Simulation summary

Task: estimate the r2SCAN+rVV10 result for a 5-atom Pd cluster on Si(111), with one CH3 on each top Si atom (lowest form found, unreacted with the surface) (remark: this method missed its lab check; may include a change of the surface itself; an atom lies within the surface; the lowest form lies wholly beneath the top layer; rests on an intact structure that is metastable against reacting with the surface; the flat form isn't level).
Answer: average adatom–adatom binding energy per atom of the cluster, isolated-adatom reference (positive = attractive) 0.20 eV and adatom detachment energy (one atom, final state an isolated adatom) -0.27 eV